Computed values

compound  space group  case  functional  remark  result
rhombohedral CaYAsSe  No. 160  -  r²SCAN and r²SCAN+rVV10  -  electronic permittivity 8.28; ionic permittivity 9.02; refractive index 2.88; birefringence 0.209; reflectance below the gap 0.235; electronic polarisability 17.2 Å³ per formula unit
CuPt-ordered In2AsP  R3m  -  r²SCAN+rVV10  -  highest phonon frequency 330 cm-1; highest longitudinal phonon frequency at gamma 329 cm-1; mean phonon frequency 176 cm-1; Debye temperature of the mean phonon frequency 338 K; widest phonon gap 58 cm-1; zero point energy 32.8 meV/atom
monoclinic MnZrSe₄  No. 12  -  r²SCAN+rVV10  -  mean on site force constant (Mn) 133 N/m; mean on site force constant (Zr) 128 N/m; mean on site force constant (Se) 105 N/m
tetragonal TaNb₂Mo₃  No. 123  -  r2SCAN  -  plasma energy 7.9 eV; root mean square Fermi speed 0.85 ×10⁶ m/s; states of both spins at Fermi level 0.55 per eV per atom; electron phonon coupling lambda 0.28; transport electron phonon coupling 0.28; phonon energy below which half of the transport coupling lies 24 meV
tetragonal La₂GeMoO₈  No. 82  -  r2SCAN  signs depend on the cell's orientation  second-harmonic coefficient (d14) 3.72 pm/V; second-harmonic coefficient (d31) 0.32 pm/V
tetragonal La₂Zr₂O₅Se₂  No. 139  p-type transport  HSE06 + spin-orbit coupling  -  Seebeck coefficient at 300 K (doping 1e+18 per cm³) 462 μV/K; Seebeck coefficient at 300 K (doping 1e+19 per cm³) 264 μV/K; Seebeck coefficient at 300 K (doping 1e+20 per cm³) 78 μV/K; Seebeck coefficient at 300 K (doping 1e+21 per cm³) 27 μV/K
monoclinic GeP  C2/m  at 300 K  r²SCAN+rVV10  -  frequency below which heat is carried (50%) 68 cm-1; frequency below which heat is carried (90%) 135 cm-1
Hf2ZrNi4Bi4  I-42m  -  r2SCAN  -  rms displacement along one axis at 298 K (Hf) 0.067 Å; rms displacement along one axis at 298 K (Zr) 0.068 Å; rms displacement along one axis at 298 K (Ni) 0.075 Å; rms displacement along one axis at 298 K (Bi) 0.073 Å